Simulation summary

V_O near the SiO$_{2}$/Si(111) interface (a-SiO$_{2}$ side, 3.8 Å from interface 2, site with 2 Si nearest neighbors) was studied in HSE (remark: one site in one model; one charge is only metastable; this method missed its lab check), where its trap energy E$_{T}$ − E$_{V}$ for the +1/0 transition, with respect to the a-SiO$_{2}$ valence band equals 2.05 eV and its (+1/0) charge transition level below the CBM of amorphous SiO$_{2}$ equals 5.42 eV.

interstitial H near the interface of nitrided SiO2 on 4H-SiC(11-20) (5.5 Å from interface 1 in a-SiO$_{2}$, bonded to 1 O for q = +1 and to 1 Si for q = -1) was studied in HSE (remark: one site in one model; a metastable level; its depth differs with its charge; this method missed its lab check), where its trap energy E$_{T}$ − E$_{V}$ for the 0/-1 transition, with respect to the a-SiO$_{2}$ valence band equals 3.86 eV and its (0/-1) charge transition level below the CBM of amorphous SiO$_{2}$ equals 3.61 eV.

interstitial O near the interface of SiO2 on Si3N4 (0.5 Å into the amorphous Si3N4 from interface 1, bonded to 2 Si at charge +1, bonded to 2 Si at charge -2) was studied in HSE (remark: one site in one model; the defect moves or rebonds away from this site; its depth differs with its charge; this method missed its lab check), where its trap energy E$_{T}$ − E$_{V}$ for the -1/-2 transition, with respect to the a-SiO$_{2}$ valence band equals 4.27 eV and its (-1/-2) charge transition level below the CBM of amorphous SiO$_{2}$ equals 3.21 eV.